First-principles data

gaseous BaCl2⁺, doublet, cation of: barium dichloride / ωB97X-D3(BJ) / Hirshfeld charge on Ba 1.24 e / Hirshfeld (stockholder) charge of each Cl atom -0.12 e / spin population (Hirshfeld) of the barium atom 0.01 / spin population (Hirshfeld) of each chlorine atom 0.50